Computed values

2H-AlN, iron dopant on an aluminum site, charge -1, spin 2, about Cs symmetry, nucleus: Al with 4 N at 1.84 to 1.91 Å, 3.11 Å from the atom with the most spin, mean of 2 alike / DD-PBE0 on HSE06 geometries (remark: the isotropic part lacks core polarization) / a_iso(²⁷Al): 1.94 MHz / b(²⁷Al) = (A_∥ − A_iso)/2: 0.59 MHz
theta-Al2O3, magnesium dopant on an aluminum site, charge +1, spin 1, on the Al site with 6 O at a mean 1.93 Å, about Cs symmetry, nucleus: Al with 6 O at 1.87 to 1.97 Å, 1.97 Å from the atom with the most spin, mean of 2 alike / DD-PBE0 on HSE06 geometries (remark: the isotropic part lacks core polarization) / a_iso(²⁷Al): -7.69 MHz / b(²⁷Al) = (A_∥ − A_iso)/2: 0.63 MHz